## Ba2CaScSb2 (P-4m2)
DFT (PBEsol) results
elastic constant C33: 48.21 GPa
elastic constant C44: 2.05 GPa
Poisson's ratio (Hill average): 0.375

## Ca₄SnTe₅ (I4/mmm)
r2SCAN meta-GGA results
hole mass (harmonic mean over directions): 0.105 m_e

## TaCo₂As₂ (P3̄m1)
r2SCAN meta-GGA results
lowest optical phonon at the zone centre (negative if imaginary): 118.4 cm⁻¹

## Cs4Sn3PbSb4 (P3m1), -1.6% biaxial strain in the (10-10) plane
DFT (PBEsol) results
remark: without LO-TO splitting
highest zone-center phonon: 159 cm-1

## Ge₂Sn₄Se₅Te (P3m1), -1.5% equibiaxial strain in (112̄0)
N12 results
lowest optical phonon at the zone centre (negative if imaginary): 27.65 cm⁻¹

## HfO₂ (P4₂/nmc), uniaxial strain ∥ [001]: +4.5%, transverse dimensions constant
DFT (PBEsol) results
energy relative to the unstrained cell: 18.75 meV/atom
uniaxial stress, positive in tension: 11.72 GPa

## Hg₂Cd₂SeTe₃ (Fmm2)
r2SCAN meta-GGA results
remark: without LO-TO splitting
highest zone-center phonon: 173 cm-1

## YPd2ZnGa2 (P-3m1)
DFT (PBEsol) results
remark: without LO-TO splitting
highest zone-center phonon: 216 cm-1

## Eu₂CdBi₂ (Cmc2₁)
HSE12s results
remark: doubtful: it relaxed to a cell whose proportions differ from the given one's by over 8%
magnetic moment: 2.80 μB/atom

## MgCd₂CoO₄ (R3m)
DFT-LDA results
remark: not the ground state
density of states within about 0.2 eV of the Fermi level: 0.391 states/eV per atom
spin polarisation near the Fermi level: -91.44 %
largest spin moment on one atom: 2.603 μB

## ZrTi₂Si₂ (P4/mbm)
PET-OMAD-S (machine-learned potential) results
bulk modulus: 132 GPa

## La₄Au₃Li (P4/mmm)
PET-OMat-S (machine-learned potential) results
shear modulus (Hill average): 15.81 GPa
Young's modulus (Hill average): 42.31 GPa
elastic constant C11: 76.54 GPa
elastic constant C12: 34.15 GPa
elastic constant C13: 32.50 GPa
elastic constant C33: 50.37 GPa

## CuHg2GaSe3S (Cm)
DFT (PBEsol) results
volume: 24.0 Å³/atom

## NiAs-type CrTe (P63/mmc)
PBEsol+DMFT results
largest lasting moment of a d shell in the paramagnet: 4.079 μB
largest instantaneous moment of a d shell: 4.202 μB

## ordered Zr₂In₀.₅Al₀.₅ (P6̄m2)
TM results
volume: 21.2 Å³/atom

## Co₄Si (I4/m)
DFT (PBEsol) results
density of states within about 0.2 eV of the Fermi level: 1.304 states/eV per atom
spin polarisation near the Fermi level: -45.27 %
shear modulus (Hill average): 83.12 GPa
Young's modulus (Hill average): 222.7 GPa
elastic constant C11: 323.1 GPa
elastic constant C12: 196.2 GPa

## MgIr3 (Imm2), -0.75% biaxial strain in the (001) plane
MS-B86bl results
volume: 14.1 Å³/atom

## BeZn₃STe₃ (R3m)
PET-OMat-S (machine-learned potential) results
lowest optical phonon at the zone centre (negative if imaginary): 57.51 cm⁻¹

## PtPd₂In (P4/mmm)
rev-vdW-DF2 results
elastic Debye temperature: 265.5 K

## Be₂Zn₂STe₃ (Pm)
PET-OMat-S (machine-learned potential) results
shear modulus (Hill average): 31.34 GPa
Young's modulus (Hill average): 78.66 GPa
Poisson's ratio (Hill average): 0.255
longitudinal speed of sound in a polycrystal: 4.393 km/s
transverse speed of sound in a polycrystal: 2.520 km/s
elastic Debye temperature: 290.1 K

## Rb₂InSbTe₄ (P2/m), cell parameters taken from Rb₂YSbTe₄
optB86b-vdW results
calculated smallest direct gap: 0.688 eV

## Cu2SbPS8 (C2)
PBEsol+DMFT results
largest lasting moment of a d shell in the paramagnet: 0.000 μB
largest instantaneous moment of a d shell: 0.587 μB

## CaCu2SiS4 (I-42m)
r2SCAN meta-GGA results
remark: without LO-TO splitting
highest zone-center phonon: 515 cm-1

## ordered Sn₀.₅Ge₀.₂₅Si₀.₂₅ (P3m1), +1.5% equibiaxial strain in (112̄0)
r2SCAN meta-GGA results
volume: 28.5 Å³/atom

## ordered Sr₀.₅Ca₀.₅O (P4/mmm), under 8 GPa pressure
DFT (PBEsol) results
lowest optical phonon at the zone centre (negative if imaginary): 150.4 cm⁻¹
mean lattice thermal conductivity at 300 K: 13.54 W/(m K)
lattice thermal conductivity across the c axis at 300 K: 14.16 W/(m K)
lattice thermal conductivity along the c axis at 300 K: 12.30 W/(m K)
mean lattice thermal conductivity at 300 K with a single isotope of each element: 13.70 W/(m K)

## LiHg₂BSe₄ (I4̄), +3% equibiaxial strain in (001)
HSE06 hybrid DFT results
calculated smallest direct gap: 1.344 eV
energy relative to the unstrained cell: 8.587 meV/atom
mean in-plane stress, positive in tension: 1.921 GPa

## Sr₃MgAg₂ (P4/mmm)
r2SCAN meta-GGA results
density of states within about 0.4 eV of the Fermi level: 0.763 states/eV per atom
highest zone-centre vibration of the computed cell: 167.1 cm⁻¹

## Ag₂LaYSe₄ (P2/m)
MGGAC results
remark: doubtful
electron effective mass: 0.92 m_e

## CsLuO₂ (R3̄m)
r2SCAN meta-GGA results
formation energy: -2.89 eV/atom

## wolframite-type ScNbO₄, +3% equibiaxial strain in (001)
r2SCAN meta-GGA results
static dielectric constant: 26.0

## SO₃ (P2₁/c)
HSE06+D3(BJ) results
lowest optical phonon at the zone centre (negative if imaginary): 41.60 cm⁻¹

## Ru2TaNbN4 (P3m1)
v2-sregTM results
density of states within about 0.2 eV of the Fermi level: 0.462 states/eV per atom